Computed values

Calculations on an In atom (with a share of the trapped electrons; neighbours O at 2.15, 2.20, 2.26, 2.37 and 2.51 Å; nearest metal Ga at 2.81 Å; 1.71 Å from the defect) at an O vacancy with one H 2.6 Å away (charge -1; as H on metal; the missing O was bonded to 3 In and 1 Zn; the metals nearest to the vacant site are Ga at 1.7 Å, In at 1.7 Å, In at 2.5 Å, In at 2.9 Å and Zn at 3.2 Å) in non-crystalline In–Ga–Zn oxide with [In]:[Ga]:[Zn] = 4:1:1 with HSE06 on r2SCAN geometries (remark: such values missed their lab check, which had only other elements; a learned potential made the glass; metals trap two of the electrons, and in HSE06 such forms are almost never as stable as charge +1) yield a quadrupole coupling C_Q of ¹¹⁵In of -205 MHz and a field-gradient asymmetry η of 0.31.

With HSE06 on r2SCAN geometries, we obtain for an O atom (bonded to 3 Ga; 3.91 Å from the defect) at interstitial H (charge -1; as a hydroxyl; nearest metals Ga at 2.4 Å, Ga at 2.5 Å, Ga at 2.8 Å, Ga at 3.0 Å and Ga at 3.0 Å) in a-Ga2O3 (remark: such values missed their lab check; a learned potential made the glass; metals trap two of the electrons; includes a lasting rearrangement of the glass) a quadrupole coupling C_Q of ¹⁷O of 6.26 MHz.

With r2SCAN, we obtain for migration of the Al interstitial in TaN (P-62m) (remark: not checked against measurements; may not be converged with the cell's size; a lower path may be missing) a solution energy at the highest saddle (against bulk Al) of 10.16 eV.

With HSE06, we obtain for Ga-on-As substitution close to the interface of a pseudomorphic In0.5Ga0.5As layer on InP(001) (In0.5Ga0.5As side of interface 1, d = 3.8 Å, NN = 2 Ga + 2 In) (remark: one site in one model; one charge is only metastable; this method missed its lab check) a vertical level above valence band of In0.5Ga0.5As (charge -1 to -2) of 0.99 eV, a relaxation energy after the vertical transition (charge -1 to -2) of 0.24 eV, a vertical level above valence band of In0.5Ga0.5As (charge -2 to -1) of 0.53 eV, a relaxation energy after the vertical transition (charge -2 to -1) of 0.22 eV and a mass-weighted displacement ΔQ between the charge states (-1/-2) of 3.9 amu^½ Å.

Calculations on Re_6 cluster on the clean m-HfO2(-111) surface (no chemical reaction with the support) with HSE06+D3(BJ)//r2SCAN+rVV10 (remark: the same calculation in r2SCAN+rVV10 missed its lab check; the flat form isn't level) yield an energy of the heaped or upright form less the flat-lying form of -1.47 eV.

With r2SCAN, we obtain for NbAl3 (I4/mmm) (D0_22, constant P = −2 GPa, tension ∥ [001], other stress components relaxed, stress and strain relative to the hydrostatic reference) (remark: past the first instability in r2SCAN) a distance between the Nb-Al neighbours that the load stretches most (at 17.5% tensile strain) of 3.168 Å, a distance between the Nb-Al neighbours that the load stretches most (at 20% tensile strain) of 3.210 Å, a distance between the Nb-Al neighbours that the load stretches most (at 22.5% tensile strain) of 3.252 Å, a distance between the Nb-Al neighbours that the load stretches most (at 25% tensile strain) of 3.295 Å, a distance between the Nb-Al neighbours that the load stretches most (at 27.5% tensile strain) of 3.338 Å and a distance between the Nb-Al neighbours that the load stretches most (at 30% tensile strain) of 3.382 Å.

Calculations on P substituting for Al at the coincidence interface of RuAl(110) with Ta-terminated WC-type TaN(0001) (solute coverage 1 atom per 1.51 nm², 6:10 coincidence cell, 24.7° rotation, TaN strained 1.6% and -0.5%) with r2SCAN (remark: not checked against measurements; an idealized interface, with no sites tried inside the TaN; the host has moments that may be an artifact; may not be fully relaxed; the conductor would break within itself first) yield a free-surface segregation energy from a substitutional site in bulk RuAl (negative if bound) (solute on the RuAl fracture surface) of -0.71 eV.

Calculations on a free-standing 0.42 nm thick (110) film of PtAl2 (Fm-3m) (2 atomic layers) with r2SCAN yield a relaxed interlayer spacing (layers 1 and 2 from the top) of 1.890 Å.

Calculations on the reaction O-Si(NCO)3* + H2O → O-Si(NCO)2(OH)* + HNCO (co-reactant's ligand exchange; following O-H* + Si(NCO)4 → O-Si(NCO)3* + HNCO; the grafted Si is bonded to one O of the surface) on amorphous SiO2 with 4.1 OH per nm² (1.45 nm² cell) with r2SCAN+rVV10 (remark: not checked against measurements; one patch of a glass that a learned potential made) yield an adsorption energy before reaction (negative if bound) of -0.58 eV, a reaction energy (from the separated reactants to the separated products) of -0.22 eV, a reaction energy (from the separated reactants to the adsorbed products, before desorption) of -0.94 eV and a desorption energy of the gaseous product of 0.71 eV.

Calculations on substitutional Sr on the Zr site complexed with an O vacancy in monoclinic ZrO2 (P21/c) (charge 0, on the O site with 3 Zr at 2.05 to 2.16 Å, atom: O with 2 Zr at 1.96 to 2.07 Å and 1 Sr at 2.28 Å, 2.3 Å from the defect) with r2SCAN ΔSCF (remark: such values missed their lab check) yield a core-level O 1s binding-energy shift (relative to the same site in the perfect crystal) of -0.59 eV, a core-level O 1s binding-energy shift (relative to the mean over O's sites in the perfect crystal) of -0.82 eV, an initial-state part of the O 1s shift (relative to the same site in the perfect crystal) of -0.65 eV and a final-state (screening) part of the O 1s shift (relative to the same site in the perfect crystal) of 0.06 eV.

With HSE06 on r2SCAN geometries, we obtain for an O atom (bonded to 1 In and 3 Zn at 1.99 to 2.16 Å) in non-crystalline In–Ga–Zn oxide with [In]:[Ga]:[Zn] = 2:1:3 (defect-free quenched configuration #6) (remark: such values missed their lab check; a learned potential made the glass) a quadrupole coupling C_Q of ¹⁷O of 3.03 MHz.

Calculations on an In atom (bonded to 6 O; 2.85 Å from the defect) at interstitial H (charge +1; as a hydroxyl; nearest metals Zn at 2.4 Å, In at 2.5 Å, Zn at 2.5 Å, In at 2.9 Å and Zn at 3.1 Å) in amorphous indium zinc oxide with an atomic In:Zn ratio of 2:1 with HSE06 on r2SCAN geometries (remark: such values missed their lab check, which had only other elements; a learned potential made the glass) yield a quadrupole coupling C_Q of ¹¹⁵In of -190 MHz.